Computed values

* Na2Ta2O3S3 (space group R3, rhombohedral): DFT-PBE (remark: doubtful) electron band mass 0.79 m₀